DFT results

With DFT (r2SCAN), we obtain for Rh₃Pt (space group I4/mmm, No. 139) a Wad on α-Al2O3(0001) (r2SCAN) of 1.34 J/m², a r2SCAN interface energy with α-Al2O3(0001) of 2.64 J/m² and a wetting ratio Wa/Wc on α-Al₂O₃(0001) from the r2SCAN meta-GGA of 0.32. With DFT (r2SCAN), we obtain for BaMg₅Tl₂ (space group Immm, No. 71) (partner: sapphire(0001), face: (0 1 1)) a Wad on α-Al2O3(0001) (r2SCAN) of 1.03 J/m² and a wetting ratio Wa/Wc on α-Al₂O₃(0001) from the r2SCAN meta-GGA of 0.70. With DFT (r2SCAN), we obtain for CaPdCu₄ (space group P6̄m2, No. 187) a Wad on α-Al2O3(0001) (r2SCAN) of 2.16 J/m². With DFT (r2SCAN), we obtain for RhIr (space group R3̄m, No. 166) a Wad on α-Al2O3(0001) (r2SCAN) of 1.56 J/m² and a wetting ratio Wa/Wc on α-Al₂O₃(0001) from the r2SCAN meta-GGA of 0.33.